Q: What does r²SCAN give for amorphous Fe50Ni25B25 (at.%) (remark: a learned potential made the glass; this method failed its lab check)?
A: The vibrational thermal conductivity κ_vib (300 K) is 0.86 W/(m K).

Task: estimate the r²SCAN result for amorphous Fe51Co17B32 (remark: a learned potential made the glass; this method failed its lab check).
Answer: vibrational thermal conductivity κ_vib (300 K) 0.91 W/(m K)

Q: What does r²SCAN give for amorphous Fe56B31Sc13 (remark: a learned potential made the glass; this method failed its lab check)?
A: The vibrational thermal conductivity κ_vib (300 K) is 0.79 W/(m K).

Q: What does r²SCAN give for amorphous Co63W10B27 (remark: a learned potential made the glass; this method failed its lab check)?
A: The vibrational thermal conductivity κ_vib (300 K) is 0.73 W/(m K).

Q: What does r²SCAN give for amorphous Fe73Ni9B18 (remark: a learned potential made the glass; this method failed its lab check)?
A: The vibrational thermal conductivity κ_vib (300 K) is 0.95 W/(m K).

Q: What does r²SCAN give for amorphous Fe67Ti19Zr14 (remark: a learned potential made the glass; some cells are partly ordered; this method failed its lab check)?
A: The vibrational thermal conductivity κ_vib (300 K) is 0.81 W/(m K).

Task: estimate the r²SCAN result for amorphous Co47Fe30P23 (remark: a learned potential made the glass; this method failed its lab check).
Answer: vibrational thermal conductivity κ_vib (300 K) 0.85 W/(m K)

Task: estimate the r²SCAN result for amorphous Co57Fe28B15 (remark: a learned potential made the glass; this method failed its lab check).
Answer: vibrational thermal conductivity κ_vib (300 K) 0.94 W/(m K)